DFT results

formula; case; theory; remark; result
tetragonal (P42/nmc) Hf0.5Zr0.5O2 with In on 18.8% of the cation sites and compensating vacancies on 4.69% of the O sites; stress-free, one quasi-random Hf13Zr13In6O61 cell; DFT-LDA; "the same calculation in r2SCAN+rVV10 missed its lab check; the tetragonal cell is distorted, and is tetragonal only on average; nearer to cubic than to tetragonal"; "mean strain-clamped static permittivity, electronic plus ionic 27.2; minimum principal static dielectric constant (clamped, constant strain) 23.7; middle eigenvalue of the static dielectric tensor at fixed strain 27.5; largest eigenvalue of the static dielectric tensor at fixed strain 30.5"
the aqueous oxidation of the Si-Sn bond of SiH3-SnH3 (a cluster model of SiGeSn) by peracetic acid; 3 further explicit waters, etchant at 1 mol/L, one-step oxidation; ωB97M-V/C-PCM//B3LYP-D4; this method missed its lab check; "Gibbs energy of activation at 25 °C taken as the largest increase from the reactants or any preceding minimum 117.1 kJ mol⁻¹; base-10 logarithm of the per-bond Eyring rate in s⁻¹ at 25 °C and an etchant concentration of 1 mol L⁻¹ -7.7"
the gas-phase dissociative electron attachment e⁻ + In(vinyl)3 → In(vinyl)2 + C2H3⁻; -; ωB97M-V//ωB97X-D3(BJ); not checked against measurements; thermodynamic threshold (T = 0 K) 2.42 eV
OH-terminated amorphous SiO2 (4.1 OH nm⁻²); reaction OH* + PhPO3H2 → C6H6O3P* + H2O (PhPO3H2 = phenylphosphonic acid), in-plane cell area 1.45 nm²; optB88-vdW//r2SCAN+rVV10; "not checked against measurements; one patch of a glass that a learned potential made; the slab has a lower form"; "final-state energy with products adsorbed, relative to reactants at infinite separation -1.42 eV; energy of the separated products relative to the separated reactants -0.76 eV; overall reaction energy, separated reactants to separated products (annealed surface) -1.00 eV; by-product desorption energy 0.66 eV"
scission of surface-bound CH2OH into surface-bound CH2 and OH on the Co/Si termination of CoSi(100); -; harmonic transition-state theory on RPBE//rev-vdW-DF2; -; "log₁₀ of the forward rate constant kf (s⁻¹) at 200 °C 11.9; log₁₀ of the forward rate constant kf (s⁻¹) at 300 °C 12.2; log₁₀ of the forward rate constant kf (s⁻¹) at 400 °C 12.3; log10 of the backward rate constant in site⁻¹ s⁻¹ at 300 °C and unit coverages 2.9"
Ta(N(CH3)2)3(NH) adsorbed on N-terminated ε-TaN(10-11); -; optB88-vdW//rev-vdW-DF2; the same calculation in rev-vdW-DF2 missed its lab check; formation energy ΔEf with respect to solid tantalum and gaseous CH4, NH3 and H2 -0.53 eV
tricarbonyl(2,3-dimethylbutadiene)ruthenium adsorbed on bare RuAl(110); associative (non-dissociative) adsorption at 1.00 nm⁻²; r2SCAN+rVV10; at best metastable, as a reacted form is lower in r2SCAN+rVV10; largest change in C–C bond distance upon adsorption -0.024 Å
Ni substituting for Si at the asymmetric 104° grain boundary (2 -3 5)/(-1 0 -1) in MnP-type NiSi; 1.58 antisite defects per nm², lowest-energy structure found; r2SCAN + Landauer transport; "this method missed its lab check on pure metals' clean boundaries; may depend on the cell's size; may not be converged"; "specific resistance 1.94 fΩ m²; mean electron reflectance with the (2 -3 5) grain as the incident side 52.0 %; mean electron reflectance with the (-1 0 -1) grain as the incident side 55.6 %; area-normalised Landauer conductance, G/A 0.2772 ×10¹⁵ S/m²"
hydroxylated m-HfO2(-111) surface (OH coverage: 2.3 nm⁻² terminal, 2.3 nm⁻² bridging); "band of the C-C stretch of CH bonded to two C (the 2nd highest in wavenumber of 3 such; one mode per cell) at the reacting site after the step OH* + aniline → NHPh* + H2O, 1.3 nm² per periodic cell"; rev-vdW-DF2; "such values missed their lab check in r2SCAN+rVV10; the product may have lower forms"; vibrational frequency in the harmonic approximation 1337 cm⁻¹
F_O in low-density a-InGaZnO4 (5.53 g/cm³); on a threefold O site with Ga (1.81, 1.90 Å) and In (2.14 Å) neighbors in the defect-free host, Fermi energy at the conduction band edge, with respect to ½F2 and ½O2; HISS; "a learned potential made the glass; not checked against measurements; one site in one model; includes a lasting rearrangement of the glass"; E_f (q = -1) 0.28 eV
the gas-phase dissociative ionization e⁻ + TaCl2(NH2) → TaCl(NH2) + Cl⁺ + 2 e⁻; -; r2SCAN-D4//ωB97X-D3(BJ); "not checked against measurements; a ground state's spin is unsure"; thermodynamic threshold (T = 0 K) 18.07 eV
gaseous CuS; name: copper monosulfide; binary-encounter-Bethe (BEB) theory on Hartree-Fock orbitals with an ωB97M-V threshold; "not checked against measurements; Hartree-Fock's electronic state may differ from DFT's"; "maximum total electron ionization cross section σ_max 7.14 Å²; electron energy E_max at peak ionization cross section 72 eV"
Ge-Ge bond-breaking attack of OH⁻(aq) on the GeH(GeH3)(OH)-GeH3 cluster model of germanium; with 3 extra explicit water molecules and 1 M etchant, via an associative route; PBE0-D3(BJ)/SMD//B3LYP-D4; this method missed its lab check; "Gibbs energy change ΔG for forming the prereaction complex from the separated reactants at 25 °C 11.8 kJ mol⁻¹; ΔG_TS1 referenced to the separate reactants (Ge–O bond making and H transfer, T = 25 °C) 43.3 kJ mol⁻¹; ΔG of the first intermediate (adduct) vs. separated reactants at 25 °C 38.9 kJ mol⁻¹; Gibbs free energy of TS2 (Ge–Ge bond cleavage) relative to the separated reactants at 25 °C 74.3 kJ mol⁻¹; Gibbs free energy change at 25 °C from the separated reactants to the second intermediate, with the bond broken and a new group bonded to the central atom 61.1 kJ mol⁻¹; G(TS3, H transfer) − G(isolated reactants) at 25 °C 76.5 kJ mol⁻¹"
clean TiN(100) surface; "reaction MoO2Cl2 → MoO2Cl* + Cl* at a full inhibitor layer of hexanethiol (bound by HexSH → C6H13S* + ½ H2; 5.6 per nm²), in-plane cell area 1.78 nm²"; optB88-vdW//r2SCAN+rVV10; "not checked against measurements; other bonds change too; the inhibitors move aside, over an unknown barrier"; final-state energy with products adsorbed, relative to reactants at infinite separation -1.30 eV
Ag(111) (one adatom); reaction AgI* + PMe3(g) → AgI(PMe3)* at the added Ag atom (originally bonded to 3 Ag), 1.80 nm² slab cell; rev-vdW-DF2//r2SCAN+rVV10; not checked against measurements; reaction energy for uptake of the ligand -1.40 eV
zincblende indium phosphide; In interstitial (In_i), charge +2, spin 1/2, about Td symmetry, nucleus: P with 4 In at 2.54 to 2.57 Å, 6.46 Å from the atom with the most spin, mean of 12 alike; HSE; the isotropic part lacks core polarization; "isotropic ³¹P hyperfine coupling constant 16.0 MHz; anisotropic part of the ³¹P hyperfine tensor, (A∥ − a_iso)/2 3.68 MHz"
gas-phase dissociative electron attachment e⁻ + SiH2Me2 → SiHMe2 + H⁻; -; CCSD(T)//ωB97X-D3(BJ); not checked against measurements; thermodynamic threshold (T = 0 K) 3.26 eV
oxygen interstitial (O_i) in amorphous Ga-Zn oxide with Ga:Zn = 1:5; site where the 0 charge state forms a peroxide anion, each O coordinated to two Zn, at 1.93 and 2.08 Å for one O and 1.94 and 1.98 Å for the other; DD-PBE0; "a learned potential made the glass; not checked against measurements, and a related check on crystals missed; a single hole may be bound too weakly; one site in one model; includes a lasting rearrangement of the glass; a lower form of another sort isn't counted"; "(1-/2-) level's depth below the conduction band minimum 2.39 eV; (1-/2-) level relative to the valence band maximum 1.19 eV"
SiH2I2 on p(2×1)-O/Mo(110), 0.5 ML O in threefold hollows; associative (non-dissociative) adsorption at 0.89 nm⁻²; rev-vdW-DF2; "not checked against measurements; at best metastable, as a reacted form is lower in r2SCAN+rVV10"; adsorbate binding energy Eb (more negative = stronger binding) -0.78 eV
bare GaN(10-10); "surface Ga atom (bonded to 3 N, and to Cl of the adsorbate; 0.1 Å below the adsorbate-free surface's top heavy atom; one of 2 alike) beside the adsorbed product of the step MoO2Cl2 → MoO2Cl* + Cl*, coverage 1.01 per nm²"; r2SCAN+rVV10; the product may have lower forms; "shortest Ga–N bond length 1.83 Å; longest Ga–N bond 1.97 Å; Ga–Cl bond length to the adsorbate 2.35 Å"
the reaction Ti(CH3)Cl2* → TiCl2* + CH3* on Al-terminated Al3Ti(110); -; optB88-vdW//rev-vdW-DF2; the same calculation in rev-vdW-DF2 missed its lab check; activation energy (Ea) relative to the adsorbed reactant state 0.52 eV
Si dangling bond (three Si back bonds) near the interface of ZrO2/SiO2/Si(001); 0.6 Å into the silicon from its upper (001) interface with SiO2 (interface 1); HSE; "one site in one model; this method failed its lab check"; "(+1/0) charge transition level above the Si VBM 0.00 eV; depth of the (+1/0) transition level below the Si conduction band edge 1.13 eV; (+1/0) charge transition level above the a-SiO2 VBM 3.96 eV; thermodynamic transition level (+1/0), energy below the conduction band minimum of amorphous SiO2 3.51 eV; (+1/0) charge transition level above the a-ZrO2 VBM 3.09 eV; thermodynamic transition level (+1/0), energy below the conduction band minimum of amorphous ZrO2 1.97 eV"
amorphous In-Ga-Zn-O (In:Ga:Zn = 2:3:1); "O atom (bonded to 1 Ga and 3 Zn; 3.22 Å from the defect) at an O vacancy holding one H (charge +1; as H on metal; the missing O was bonded to 1 In, 2 Ga and 1 Zn; nearest metals Ga at 2.0 Å, Ga at 2.2 Å, Zn at 2.2 Å, In at 2.6 Å and Ga at 2.9 Å)"; LAK on r2SCAN geometries; "such values missed their lab check; a learned potential made the glass; includes a lasting rearrangement of the glass"; oxygen-17 quadrupolar coupling C_Q -1.60 MHz
gaseous Mo(CO)(NH3); name: ammine(carbonyl)molybdenum; ωB97M-V//ωB97X-D3(BJ); "not checked against measurements; spin-contaminated"; "EA_vert 0.52 eV; adiabatic electron affinity (EA_a) 0.56 eV; VDE of the anion 0.56 eV"